Computed values

Within ωB97M-V/C-PCM//B3LYP-D4, the aqueous reaction Zn(OH)(H2O)2-OIn(OH)2(H2O) + HCl (Zn-O scission, cluster model of In, Ga, Zn or Sn oxide, e.g. IGZO, ITO) (3 more waters included explicitly, 1 mol dm⁻³ etchant with its components already associated, metal first takes up the new ligand) (remark: this method missed its lab check; the change with temperature is unreliable; the metal has fewer neighbors than in many solids, so may react far more easily than its film; the metal may hold too few waters; ωB97M-V's barriers on metals are below measured ones; forms with a further bridge, which can be much lower, were left out) is found to have a base-10 logarithm of the per-bond Eyring rate in s⁻¹ at 80 °C and a pre-associated etchant concentration of 1 mol L⁻¹ of 9.5.

Within RPBE//rev-vdW-DF2, HI(ads) → H(ads) + I(ads) on Mo(110) with 6.2 I atoms per nm² preadsorbed (slab area 1.12 × 10⁻¹⁴ cm² per cell) is found to have an E_TS − E(separately adsorbed products) of 2.16 eV.

A surface Mg atom (bonded to 5 O; 2.2 Å below the adsorbate-free surface's top heavy atom) beside reacted SiMe3Cl (split into C3H9Si (on O) and Cl (on Mg)) on pristine MgO (100) facet (0.71 nm⁻² coverage) was studied in PBEsol ΔSCF on r²SCAN+rVV10 geometries (remark: its lab check passed, but had no case like this; other products may be lower), where its magnesium 2p3/2 core-electron binding energy shift (ΔCEBE) from the same level in the substrate equals 0.49 eV.

Interstitial iridium in hexagonal GaN (spin magnetic moments of 1 and 0 μB in charge states 0 and -1, respectively) was studied in DFT-r2SCAN (remark: such values missed their lab check), where its E(q = 0, R_eq of q = -1) − E(q = 0, R_eq of q = 0) equals 0.55 eV, its Huang–Rhys factor in charge state 0, starting from the geometry of charge state -1 equals 11, its 1D effective phonon energy ħΩ, charge 0, 0/-1 CCD equals 45 meV, its E(q = -1, R_eq of q = 0) − E(q = -1, R_eq of q = -1) equals 0.55 eV, its Huang–Rhys factor in charge state -1, starting from the geometry of charge state 0 equals 11 and its 1D effective phonon energy ħΩ, charge -1, 0/-1 CCD equals 44 meV.

Within DFT-r2SCAN, an In atom (bonded to 4 O; 1.98 Å from the defect) at an O vacancy (charge +2; the missing O was bonded to 1 In and 2 Ga; nearest metals In at 2.0 Å, Ga at 2.7 Å, Ga at 3.0 Å, Ga at 3.2 Å and Ga at 3.7 Å) in InGaZnO4 (amorphous, low density, 4.75 g/cm³) (remark: such values missed their lab check, which had only other elements; a learned potential made the glass; includes a lasting rearrangement of the glass) is found to have a C_Q (e²qQ/h) of ¹¹⁵In of 284 MHz and an asymmetry η_Q of the quadrupole coupling tensor of 0.85.

the gas-phase reaction Al(NH2)3 → Al(NH2)2 + NH2 was studied in a collision-limit estimate on PBE0-D3(BJ) (remark: not checked against measurements; a structure keeps a stray imaginary mode), where its maximum possible log10 k∞ at 200 °C, k∞ in s⁻¹ equals -28.7, its maximum possible log10 k∞ at 300 °C, k∞ in s⁻¹ equals -20.5 and its maximum possible log10 k∞ at 400 °C, k∞ in s⁻¹ equals -14.7.

Platinum at the gallium position in beta-Ga2O3 in C2/m, #12 (Ga site surrounded by 6 O atoms averaging 2.00 Å away, m_tot(q = 0) = 1 μB, m_tot(q = -1) = 0 μB) was studied in DFT-r2SCAN (remark: one charge would lose its carrier to a band; from an extrapolated curve; such values missed their lab check), where its E(q = -1, R_eq of q = 0) − E(q = -1, R_eq of q = -1) equals 1.03 eV and its Huang–Rhys factor in charge state -1, starting from the geometry of charge state 0 equals 29.

Within PBE0-D3(BJ)//ωB97X-D3(BJ), the gas-phase dissociative ionization e⁻ + GaBr3 → GaBr2⁺ + Br + 2 e⁻ (remark: not checked against measurements) is found to have a thermodynamic threshold energy at 0 K of 11.30 eV.

Within DFT-r2SCAN, a Zn atom (neighbours O at 1.94, 1.97, 2.00, 2.23 and 2.45 Å; nearest metal Zn at 2.82 Å; 5.32 Å from the defect) at an O vacancy holding one H (charge 0; as H on metal; the missing O was bonded to 1 In, 1 Ga and 2 Zn; nearest metals Ga at 1.8 Å, Zn at 2.3 Å, In at 2.5 Å, Zn at 2.5 Å and Ga at 3.4 Å) in amorphous mixed oxide of indium, gallium and zinc in the atomic proportions 1:1:2 (remark: a learned potential made the glass; this form is never the stable one in HSE06) is found to have a site-projected s spin magnetisation (PAW sphere) of 0.002 electrons, an atomic p spin population (PAW sphere) of 0.003 electrons and a spin-up minus spin-down d occupation in the atom's PAW sphere of 0.003 electrons.

An In atom (neighbours O at 2.06, 2.17, 2.20 and 2.44 Å; H at 1.75 Å; nearest metal Zn at 3.07 Å; 1.75 Å from the defect) at an O vacancy holding two H (charge 0; as two H on metals; the missing O was bonded to 1 In and 3 Zn; nearest metals Zn at 1.9 Å, Zn at 2.1 Å, In at 2.1 Å, Zn at 2.8 Å and Zn at 3.3 Å) in amorphous mixed oxide of indium, gallium and zinc in the atomic proportions 3:1:1 was studied in DFT-r2SCAN (remark: such values missed their lab check, which had only other elements; a learned potential made the glass), where its C_Q (e²qQ/h) of ¹¹⁵In equals -349 MHz and its asymmetry η_Q of the quadrupole coupling tensor equals 0.30.

an isolated pair of neutral F and V atoms (lowest electronic state found, head-on collision, by centre-of-mass energy) was studied in scalar-relativistic ωB97M-V (remark: not checked against measurements), where its distance of closest approach at 1000 eV equals 0.3833 Å and its distance of closest approach at 3000 eV equals 0.2367 Å.

CoCp(CO)2 adsorbed on bare Co(0001) (coverage 1.19 per nm², intact) was studied in r²SCAN+rVV10, where its minimum Co–Co bond length, adsorbate to surface equals 2.48 Å, its d_min(O_ads-Co_surf) equals 2.14 Å, its d_min(C_ads-Co_surf) equals 2.02 Å, its largest-magnitude change in Co-C bond length on adsorption (signed) equals 0.154 Å, its largest-magnitude change in C-O bond length on adsorption (signed) equals 0.081 Å and its largest adsorption-induced change in C-C bond length equals -0.013 Å.